DFT results

substitutional O at a lattice site 2.2 Å below the stepped Ir(211) surface (O displaced from the lattice site after relaxation) was studied in rev-vdW-DF2 (remark: this method missed its lab check on pure metals; metastable, as the impurity lies over 1 eV lower away from the site), where its reaction energy for substituting O for Ir, consuming H₂O(g) and releasing H₂(g) and Ir(s) equals 3.52 eV and its segregation energy E_seg with respect to the same type of site at a depth of 4.6 Å (negative if this site is favoured) equals -0.62 eV.
The recoil ejection of SiH from the surface of initially bare Si(100), with buckled dimers (p(2×2)), then modified (added H: 3.4 per nm²) (kick along the outward normal to the group SiH as a whole, which has 3 Si-Si bonds to the surface and whose Si lies 1.39 Å below the highest atom, 1.18 nm² cell at 0 K) was studied in r2SCAN molecular dynamics (remark: not checked against measurements), where its estimated outward translational kinetic energy of emitted SiH far from the surface, given a recoil of 9.649 eV equals 0.51 eV and its estimated outward translational kinetic energy of emitted SiH far from the surface, given a recoil of 10.03 eV equals 1.30 eV.
As on Si's site next to a vacancy of Si in α-quartz SiO2 (P3221) (charge 0, spin 1/2, about C1 symmetry, nucleus: Si with 4 O at 1.60 to 1.62 Å, 3.6 Å from the atom with the most spin) was studied in PBEsol on HSE06 geometries (remark: the isotropic part lacks core polarization), where its isotropic ²⁹Si hyperfine parameter A_iso equals -0.09 MHz and its ²⁹Si anisotropic hyperfine parameter b (with A∥ = a + 2b) equals -0.29 MHz.
Within r2SCAN + Landauer transport, the C atom occupying a grain-boundary interstice in hcp Ru, asymmetric 86° boundary, (8 -9 1 5)/(4 -3 -1 -15) (rank 3 among 84 sites, lowest MLIP energy first, solute density 0.97 nm⁻²) (remark: this method missed its lab check on pure metals' clean boundaries) is found to have a RA_doped − RA_clean of -0.007 fΩ m², a resistance–area product (RA) of 0.807 fΩ m², an electron reflection coefficient R (mean), (8 -9 1 5) side incidence of 54.0 %, an electron reflection coefficient R (mean), (4 -3 -1 -15) side incidence of 59.9 % and a ballistic Landauer conductance per unit area of 0.7061 ×10¹⁵ S/m².
A Ga atom (bonded to 5 O at 1.85 to 2.04 Å) in InGaZnO₄ quenched into the amorphous state at 3 K ps⁻¹ (quenched sample no. 5, free of defects) was studied in HSE06 on r2SCAN geometries (remark: such values missed their lab check; a learned potential made the glass), where its nuclear quadrupole coupling constant C_Q of ⁷¹Ga equals 11.1 MHz.
Within optB88-vdW//rev-vdW-DF2, the reaction TiCpCl3(g) + 7/2 SiH4(g) → TiSi2(s) + 3/2 SiCl2(g) + 5/2 C2H4(g) + 9/2 H2(g) (remark: this method missed its lab check, putting depositions too far uphill) is found to have a ΔEel for the reaction of 2.82 eV, a Gibbs free energy of reaction at 200 °C and 1 bar partial pressure of each gas of 0.32 eV, a Gibbs free energy of reaction at 300 °C and 1 bar partial pressure of each gas of -0.20 eV and a Gibbs free energy of reaction at 400 °C and 1 bar partial pressure of each gas of -0.74 eV.
Within RPBE//r2SCAN+rVV10, the reaction Sn (adatom) + Si (top layer) → Sn (top layer) + Si (adatom) (incorporation of an adatom) on clean Si(001)-2×1, strained by +3.0% in its plane (2.51 nm² cell) (remark: not checked against measurements; includes a rearrangement of the surface) is found to have a ΔE_inc (negative if favourable) of 0.20 eV.
Within r2SCAN on r2SCAN+rVV10 geometries, a surface O atom (bonded to 2 H and 2 Al; donating an H bond to Cl, donating 2 H bonds to O; level with the adsorbate-free surface's top heavy atom) beside reacted HCl (split into Cl (with no bond to the surface) and H (on O)) on hydroxyl-terminated α-Al₂O₃(0001) at a bridging OH coverage of 15.3 nm⁻² (coverage 0.73 × 10¹⁴ cm⁻²) (remark: other products may be lower) is found to have a Bader atomic charge q(O) in the electronic ground state of -1.48 e and a Bader charge on O in the core-hole state, including the charge of the hole of -0.94 e.
The W_Ge defect in rutile germania (ground-state configuration in each charge state) was studied in DD-r2SCAN (remark: the supercell may bias an open shell's anisotropy; not checked against measurements), where its strain derivative of the formation energy in charge state 0 under tensile biaxial strain in the (001) plane equals -100 meV/% and its formation energy change per unit tensile strain under [100] uniaxial stress, defect charge 0 equals -26 meV/%.
Within a collision-limit estimate on ωB97M(2)//PBE0-D3(BJ), the gas-phase reaction ZrBr2 → ZrBr + Br (remark: not checked against measurements; a ground state's spin is unsure; spin-orbit coupling is treated only roughly) is found to have an upper limit of log10 k∞ (k∞ in s⁻¹) at 200 °C of -35.6, an upper limit of log10 k∞ (k∞ in s⁻¹) at 300 °C of -26.7 and an upper limit of log10 k∞ (k∞ in s⁻¹) at 400 °C of -20.4.
Within LAK ΔSCF on r2SCAN geometries, a Ga atom (neighbours O at 1.87, 1.90, 1.91, 1.98 and 1.99 Å; nearest metal Ga at 3.05 Å) in amorphous indium-gallium oxide (1:2 In:Ga) (quenched sample no. 2, free of defects) (remark: not checked against measurements; a learned potential made the glass) is found to have a Ga 2p core-level shift (CLS) from the mean Ga binding energy in the pristine film of 0.13 eV.
An O atom (bonded to 2 In and 2 Zn; to 2 In and 1 Zn without the defect; 3.58 Å from the defect) at interstitial H (charge -1; as a hydroxyl; nearest metals In at 2.4 Å, In at 2.5 Å, Ga at 2.6 Å, Zn at 2.7 Å and Zn at 2.8 Å) in amorphous indium gallium zinc oxide with an atomic ratio of In:Ga:Zn = 3:1:2 was studied in LAK on r2SCAN geometries (remark: such values missed their lab check; a learned potential made the glass; metals trap two of the electrons, and in HSE06 such forms are almost never as stable as charge +1; the sign means little, as η is near 1), where its ¹⁷O NMR quadrupolar coupling parameter C_Q equals 3.58 MHz.